r²SCAN run on Ra₂Cu(PO₄)₂ (space group C2/m, no. 12) finished: conduction-band effective mass along b = 7.3 m₀, conduction-band effective mass at 5° from the a axis = 40 m₀
r2SCAN+rVV10 run on CsTiSe₂ (space group C2/c, no. 15) finished: electron effective mass me* along the c direction = 0.62 m₀
r2SCAN+rVV10 run on C₁₂H₁₂BF₂N₃O (space group P1̄, no. 2) finished: me* (3° from [101]) = 2.2 m₀, me* (17° from [101̄]) = 8.3 m₀, conduction-band effective mass 3° off the ac-plane normal = 35 m₀
r2SCAN+rVV10 run on Fr₂SeBr₄Cl₂ (space group I4/mmm, no. 139) finished: electron effective mass in the ab plane = 0.42 m₀, electron effective mass me* along the c direction = 0.93 m₀
r²SCAN run on BiIn2TaO8 (space group Cmmm) finished: electron effective mass me* along the c direction = 0.25 m₀, effective mass of electrons along the crystallographic a axis = 0.28 m₀, conduction-band effective mass along b = 0.59 m₀
r2SCAN+rVV10 run on C₂₀H₂₂O₆ (space group C2, no. 5) finished: conduction-band effective mass along b = 1.0 m₀, effective mass mn* for electrons 4° away from the c axis = 2.1 m₀, me* at 4° from the (100) plane normal = 6.9 m₀
r²SCAN run on MgCd2O3 (space group Cc) finished: conduction-band effective mass at 15° from the a axis = 0.22 m₀, conduction-band effective mass along b = 0.23 m₀, electron effective mass along a direction 15° from the reciprocal axis c* = 0.23 m₀
r2SCAN+rVV10 run on C₈H₁₄AgNO₅S (space group P1̄, no. 2) finished: me* (18° from [111]) = 4.6 m₀, me* (15° from [101̄]) = 7.6 m₀, conduction-band effective mass 24° off the ac-plane normal = 16 m₀
r²SCAN run on Bi₂MgTiO₆ (bismuth magnesium titanate) (space group R3, no. 146) finished: electron effective mass in the ab plane = 1.8 m₀, electron effective mass me* along the c direction = 0.86 m₀
r²SCAN run on BaZnSiO₄ (barium zinc orthosilicate) (space group Cm, no. 8) finished: me* (10° from [101̄]) = 0.42 m₀, me* (26° from [101]) = 0.45 m₀, conduction-band effective mass along b = 0.47 m₀
r2SCAN+rVV10 run on C13H9CdNO4 (space group C2/c) finished: conduction-band effective mass at 19° from the a axis = 10 m₀, conduction-band effective mass along b = 12 m₀, electron effective mass along a direction 19° from the reciprocal axis c* = 23 m₀
r2SCAN+rVV10 run on PtTiS4 (space group P2/m) finished: electron effective mass perpendicular to the bc plane = 0.42 m₀, conduction-band effective mass along b = 0.88 m₀, electron effective mass me* along the c direction = 3.6 m₀
r2SCAN+rVV10 run on Fr2TaOCl5 (space group I4mm) finished: electron effective mass in the ab plane = 1.3 m₀, electron effective mass me* along the c direction = 13 m₀
r2SCAN+rVV10 run on TlAuI₃ (space group C2/m, no. 12) finished: electron effective mass me* along the c direction = 0.17 m₀, conduction-band effective mass along b = 0.40 m₀, electron effective mass perpendicular to the bc plane = 25 m₀
r²SCAN run on YSc₃O₆ (space group P2₁/m, no. 11) finished: conduction-band effective mass along b = 0.71 m₀, electron effective mass along a direction 33° from the reciprocal axis c* = 1.2 m₀, conduction-band effective mass at 33° from the a axis = 1.8 m₀
r²SCAN run on Dy6IrO12 (space group R-3) finished: electron effective mass in the ab plane = 20 m₀, electron effective mass me* along the c direction = 30 m₀
r2SCAN+rVV10 run on C₇H₆Cu₂I₂N₂ (space group P2₁/c, no. 14) finished: conduction-band effective mass along b = 2.4 m₀, me* (3° from [101]) = 2.6 m₀, me* (8° from [101̄]) = 7.7 m₀
r²SCAN run on CmSi₃N₅ (space group P2₁2₁2₁, no. 19) finished: effective mass of electrons along the crystallographic a axis = 34 m₀, electron effective mass me* along the c direction = 39 m₀
r2SCAN+rVV10 run on CsMnS₂ (space group C2/m, no. 12) finished: conduction-band effective mass along b = 0.67 m₀, effective mass of electrons along the ab-plane normal = 1.7 m₀, effective mass of electrons along the crystallographic a axis = 2.9 m₀
r2SCAN+rVV10 run on MgTe (magnesium telluride) (space group Pmmn, no. 59) finished: conduction-band effective mass along b = 0.20 m₀, effective mass of electrons along the crystallographic a axis = 0.25 m₀, electron effective mass me* along the c direction = 0.31 m₀
r2SCAN+rVV10 run on SrY₂S₄ (space group Cmcm, no. 63) finished: effective mass of electrons along the crystallographic a axis = 0.30 m₀, conduction-band effective mass along b = 0.70 m₀, electron effective mass me* along the c direction = 1.4 m₀
r2SCAN+rVV10 run on ordered Mg₀.₅Cd₀.₅Br₂ (space group C2/m, no. 12) finished: me* at 13° from the (100) plane normal = 0.48 m₀, conduction-band effective mass normal to that direction = 0.31 m₀
r2SCAN+U run on Na₂PbNiF₈ (space group Cmmm, no. 65) finished: effective mass of electrons along the crystallographic a axis = 0.91 m₀, electron effective mass me* along the c direction = 1.3 m₀, conduction-band effective mass along b = 1.5 m₀
r2SCAN+rVV10 run on C5H8N2O5 (space group P-1) finished: effective mass mn* for electrons 7° away from the c axis = 5.8 m₀, me* at 14° from the (100) plane normal = 13 m₀, conduction-band effective mass 26° off the ac-plane normal = 43 m₀
r2SCAN+U run on Li2AlVO4 (space group P-1) finished: me* (17° from [11̄1̄]) = 8.9 m₀, me* (16° from [11̄1]) = 17 m₀
r2SCAN+U run on V2O3 (space group C2/c) finished: me* at 12° from the (100) plane normal = 1.1 m₀, effective mass mn* for electrons 12° away from the c axis = 1.8 m₀
r²SCAN run on Ca₄YO(BO₃)₃ (yttrium calcium oxyborate) (space group Cm, no. 8) finished: effective mass mn* for electrons 6° away from the c axis = 0.47 m₀, conduction-band effective mass along b = 0.77 m₀, me* at 6° from the (100) plane normal = 1.2 m₀
r2SCAN+rVV10 run on K₂CuBr₅ (space group I4mm, no. 107) finished: electron effective mass in the ab plane = 0.60 m₀, electron effective mass me* along the c direction = 20 m₀
r2SCAN+rVV10 run on KScCl4 (space group Pbcn) finished: electron effective mass me* along the c direction = 17 m₀, effective mass of electrons along the crystallographic a axis = 26 m₀, conduction-band effective mass along b = 46 m₀
r²SCAN run on TlPuGeO₅ (space group P1̄, no. 2) finished: me* (4° from [011̄]) = 11 m₀, me* (16° from [011]) = 22 m₀
r2SCAN+rVV10 run on RbBiIn₂Br₆ (space group R3, no. 146) finished: electron effective mass in the ab plane = 1.9 m₀, electron effective mass me* along the c direction = 1.5 m₀
r²SCAN run on Cs₂OsO₂F₄ (space group I4/mmm, no. 139) finished: electron effective mass in the ab plane = 5.1 m₀, electron effective mass me* along the c direction = 8.6 m₀